First-principles data

We ran r2SCAN on a slab model of the (100) surface of NbPt3 (approximately 9 Å thick, with Pd on the outermost Pt sites) and found that its density of states within about 0.2 eV of the Fermi level is 0.723 states/eV per atom.
When the (10-10) facet of ZrRh3Zn2 (space group #164) (7.5 Å thick film) is calculated with r2SCAN, the density of states within about 0.2 eV of the Fermi level is 0.410 states/eV per atom.
When the (010) facet of Ag7Zn2Ga2 (space group #44) (17.6 Å thick film) is calculated with vdW-DF2, the density of states within about 0.2 eV of the Fermi level is 0.296 states/eV per atom.
When a slab model of the (110) surface of ZrAuGa (approximately 13 Å thick, with Tl on the outermost Ga sites) is calculated with r2SCAN, the density of states within about 0.2 eV of the Fermi level is 0.576 states/eV per atom.
When the (111) surface of La6NiSn2 (space group Fm-3m) (17.6 Å film) is calculated with PBEsol, the density of states within about 0.2 eV of the Fermi level is 1.134 states/eV per atom.
We ran HSE06 on the (010) facet of titanium monosilicide (space group #63) (14.0 Å thick film) and found that its density of states within about 0.2 eV of the Fermi level is 0.523 states/eV per atom.
We ran HISS on the (110) surface of CaY2Ru (space group P4/mmm) (9.6 Å film) and found that its density of states within about 0.2 eV of the Fermi level is 0.743 states/eV per atom.
We ran HISS on the (100) facet of Y3Ge2 (space group #127) (7.5 Å thick film) and found that its density of states within about 0.2 eV of the Fermi level is 1.073 states/eV per atom.
We ran HISS on a slab model of the (110) surface of MgMnRhPt (approximately 9 Å thick, with Zn on the outermost Mg sites) and found that its density of states within about 0.2 eV of the Fermi level is 0.213 states/eV per atom, its spin polarisation near the Fermi level is -36.91 % and its largest spin moment on one atom is 4.482 μB.
When MgLaPd2 (space group #166) is calculated with r2SCAN+rVV10, the density of states within about 0.2 eV of the Fermi level is 0.423 states/eV per atom and the mean Fermi velocity is 5.476 10⁵ m/s.
When TaRuCo (space group #194) is calculated with PBEsol, the density of states within about 0.2 eV of the Fermi level is 0.657 states/eV per atom, the shear modulus (Hill average) is 113.9 GPa, the Young's modulus (Hill average) is 301.3 GPa, the elastic constant C11 is 488.1 GPa, the elastic constant C12 is 206.4 GPa and the elastic constant C13 is 165.4 GPa.
When the (11-20) facet of Au3Zn (space group #187) (5.8 Å thick film) is calculated with HSEsol (remark: doubtful), the density of states within about 0.2 eV of the Fermi level is 0.346 states/eV per atom.
We ran HSE06 on a slab model of the (010) surface of VRh5 (approximately 11 Å thick, with Ir on the outermost Rh sites) and found that its density of states within about 0.2 eV of the Fermi level is 0.666 states/eV per atom.
When the (010) surface of Mo6Ag (space group Fmmm) (10.9 Å film) is calculated with r2SCAN+SOC, the density of states within about 0.2 eV of the Fermi level is 0.689 states/eV per atom.
We ran r2SCAN on the (110) surface of HfZrMoZn (space group P4mm) (4.8 Å film) and found that its density of states within about 0.2 eV of the Fermi level is 0.847 states/eV per atom.
We ran PBEsol on the (110) facet of Ta2MnRu (space group #123) (4.3 Å thick film) and found that its density of states within about 0.2 eV of the Fermi level is 0.935 states/eV per atom and its largest spin moment on one atom is 0.000 μB.